Simulation summary

| compound | symmetry | system | functional | result |
|---|---|---|---|---|
| Ir2BC | No. 187 | - | GGA-PBEsol | ρ_calc 15.91 g/cc; average nearest-neighbor distance ⟨dNN⟩ 2.160 Å; a-axis lattice constant 3.038 Å; length of lattice vector c 21.27 Å; mean distance d_avg of the 6 nearest atoms from the Ir site 2.202 Å |
| Sn4Sc5 | No. 12 | - | GGA-PBEsol | atomic volume 22.2 Å³/atom |
| SnGeC10 | P3m1 | - | sX-LDA | theoretical Eg 0.00 eV |
| CaCoF5 | C2/m | -3% biaxial strain in the (001) plane | TASK | net magnetization 0.00 μ_B/atom |